Simulation summary

| Compound | Symmetry | Theory | Result |
|---|---|---|---|
| CaY2Zn6 | P6/mmm | r2SCAN meta-GGA | 11 component of the elastic stiffness tensor in Voigt notation 139 GPa; 12 component of the elastic stiffness tensor in Voigt notation 42.2 GPa; 13 component of the elastic stiffness tensor in Voigt notation 42.3 GPa; 33 component of the elastic stiffness tensor in Voigt notation 73.6 GPa; 44 component of the elastic stiffness tensor in Voigt notation 37.3 GPa |
| monoclinic V2O3 | - | r2SCAN+U | 44 component of the elastic stiffness tensor in Voigt notation 108 GPa; 55 component of the elastic stiffness tensor in Voigt notation 107 GPa; 66 component of the elastic stiffness tensor in Voigt notation 84.9 GPa; 15 component of the elastic stiffness tensor in Voigt notation -5.7 GPa; 25 component of the elastic stiffness tensor in Voigt notation -11.8 GPa; 35 component of the elastic stiffness tensor in Voigt notation -5.9 GPa |
| Sc5ZrN6 | C2/m | r2SCAN meta-GGA | 11 component of the elastic stiffness tensor in Voigt notation 455 GPa; 12 component of the elastic stiffness tensor in Voigt notation 108 GPa; 13 component of the elastic stiffness tensor in Voigt notation 103 GPa; 22 component of the elastic stiffness tensor in Voigt notation 457 GPa; 23 component of the elastic stiffness tensor in Voigt notation 104 GPa; 33 component of the elastic stiffness tensor in Voigt notation 459 GPa |
| SrHgO2 | R-3m | r2SCAN meta-GGA | 11 component of the elastic stiffness tensor in Voigt notation 79.2 GPa; 12 component of the elastic stiffness tensor in Voigt notation 34.1 GPa; 13 component of the elastic stiffness tensor in Voigt notation 50.9 GPa; 33 component of the elastic stiffness tensor in Voigt notation 197 GPa; 44 component of the elastic stiffness tensor in Voigt notation 3.5 GPa; 14 component of the elastic stiffness tensor in Voigt notation -1.6 GPa |